Computed values

1. V2O5 (vanadium pentoxide) (P4/n), ion: H, by: interstitial, directions: 3: a learned potential (on structures that it relaxed and DFT didn't) energy barrier for interstitial hydrogen migration in three dimensions from a machine-learned interatomic potential 0.41 eV
2. VReO6 (R3), ion: H, by: interstitial, directions: 3: a learned potential (on structures that it relaxed and DFT didn't) energy barrier for interstitial hydrogen migration in three dimensions from a machine-learned interatomic potential 0.85 eV
3. CaWO4 (calcium tungstate) (I41/a), ion: H, by: interstitial, directions: 3: a learned potential (on structures that it relaxed and DFT didn't) energy barrier for interstitial hydrogen migration in three dimensions from a machine-learned interatomic potential 0.63 eV
4. K2DyReO6 (Fm-3m), ion: H, by: interstitial, directions: 3: a learned potential (on structures that it relaxed and DFT didn't) energy barrier for interstitial hydrogen migration in three dimensions from a machine-learned interatomic potential 0.73 eV